DFT results

1. inverse Heusler CoFe2Si, (110) face, film 7.8 angstroms in thickness: HISS WF 4.87 eV
2. Ga2NbV2 [C2/m, No. 12], (001) face, film 4.8 angstroms in thickness: PBEsol+DMFT maximum dynamically screened moment of a d shell in the paramagnetic state 2.375 μ_B, maximum instantaneous local moment of a d shell 2.880 μ_B